the reaction Al(N(CH3)2)(EtCp)* → Al(EtCp)* + N(CH3)2* on Al/Ni-terminated NiAl(110) was studied in rev-vdW-DF2, where its length of the breaking Al-N bond in the transition state equals 2.91 Å, its modulus of the imaginary harmonic frequency of the transition structure on a rigid slab equals 113 1/cm, its net Bader charge of the adsorbate at the transition state equals 0.05 e and its ZPE difference between transition state and initial state equals -0.01 eV.